DFT results

Formula, Case, Theory, Remark, Result
single W atom on freestanding graphene containing a C monovacancy at 2% biaxial tension, "adsorption geometry, 71-atom sheet under periodic boundary conditions", r2SCAN+rVV10, -, adatom-side work function 3.81 eV
cyclo[CH2CH2CH2CH2CH2] adsorbed on Al-terminated Al3Ti(110), -, optB88-vdW//rev-vdW-DF2, the same calculation in rev-vdW-DF2 missed its lab check, "adsorption energy, with more negative values meaning stronger binding -0.46 eV; energy of formation from CH₄(g) and H₂(g) 3.01 eV"
bare TiN(100) surface, "reaction OctSH → C8H17S* + H* (by S-H scission, on the surface's metal atoms; OctSH = 1-octanethiol), supercell area 1.78 nm², p_gas = 10 Pa", transition-state theory on rev-vdW-DF2//r2SCAN+rVV10, this method missed its lab check on sticking probabilities; a structure isn't fully relaxed; assumes that the H is carried off; crowded by its periodic images, "lg(r_net / s⁻¹) per site, competing pathways excluded, T = 150 °C 4.3; lg(r_net / s⁻¹) per site, competing pathways excluded, T = 250 °C 3.9; lg(r_net / s⁻¹) per site, competing pathways excluded, T = 350 °C 3.2; lg(r_net / s⁻¹) per site, competing pathways excluded, T = 450 °C 2.5"
a regular Ga-O bond near the interface of amorphous Al2O3 on amorphous InGa3Zn2O8, "0.9 Å into the amorphous InGa3Zn2O8 from interface 2, total charge 0, reaction: Ga-O + H2O → Ga-OH + H-O", HISS, one path at one site in one model; the reactants have a lower arrangement; not checked against measurements, Ea (forward) 0.20 eV; ΔE_rxn -0.69 eV
amorphous InGaZnO4, "O atom (bonded to 1 In, 1 Ga and 1 Zn; 3.32 Å from the defect) at an O vacancy holding one H (charge +1; as H on metal; the missing O was bonded to 2 In and 2 Zn; nearest metals Zn at 1.9 Å, In at 2.0 Å, In at 2.4 Å, Zn at 2.5 Å and Zn at 3.8 Å)", r2SCAN, "not checked against measurements; a learned potential made the glass; without the cell's charged background, about 0.2 eV higher per unit of positive charge; with the core hole its sign may differ", "O 1s BE shift (initial state only) vs. mean O BE of the defect-free film -0.17 eV; initial-state contribution to the O 1s binding energy shift, referenced to the same atom with no defect present 0.07 eV"
gallium(III) arsenide, "nickel at an interstitial site, spin magnetic moments of 1 and 0 μB in charge states +1 and 0, respectively, metastable in charge state 0", r2SCAN, "one charge would lose its carrier to a band; the carrier changes its orbital on the way; one vibration describes it poorly; from an extrapolated curve; such barriers missed their lab check, and real ones can be far lower", "classical barrier to hole trapping by the defect in charge state 0, from configuration-coordinate curves 0.17 eV; nonradiative hole capture barrier in the Marcus approximation, charge state 0 before capture 0.15 eV"
the gas-phase dissociation ZnMe(OCH2CF3)⁻ → ZnMe⁻ + OCH2CF3, -, ωB97M-V//ωB97X-D3(BJ), not checked against measurements, ΔE of dissociation at 0 K 3.32 eV
"shorted HfO₂ FeCAP (Pca21 phase, (001) orientation) with IrAl(110) on both sides", "8 cation planes thick, CsCl-type IrAl strained to fit the film, abrupt single-domain model, polarization counted from cubic fluorite, at the interface that the polarization points toward", r2SCAN+rVV10, not checked against measurements, "d(outermost film cations–first electrode plane) 2.55 Å; buckling of the interfacial electrode plane 0.51 Å; net charge of the nearer electrode half by Bader partitioning, normalised to interface area -0.88 e/nm²; average Bader charge of the film's outermost O atoms -1.33 e; largest outward offset of the film's O from its terminal cation layer 0.65 Å"